Computed values

crystal & symmetry & system & method & CBM depth below vacuum [eV] \\
\hline
titanium orthosilicate & Pmn2$_{1}$ & (100) facet, 8.4 Å film & DFT-LDA & 4.37 \\
PdSeS & Pca21 & (010) surface, 11.4 Å film & optB88-vdW & 4.54 \\